Simulation summary

| crystal | space group | system | functional | energy relative to the P3m1 ordering with 17% unlike pairs [meV/atom] |
|---|---|---|---|---|
| MgZnO2 | P3m1 | P3m1 order with 33% unlike pairs | SevenNet-0 (machine-learned potential) | -3.571 |